{"compound": "TiSiC2", "space_group": "P-4m2", "method": "DFT (PBEsol)", "remark": "without LO-TO splitting", "highest zone-center phonon frequency [cm⁻¹]": 760}
{"compound": "WPt", "space_group": "Pmma", "method": "PET-OMAD-S (machine-learned potential)", "remark": "without LO-TO splitting", "highest zone-center phonon frequency [cm⁻¹]": 177}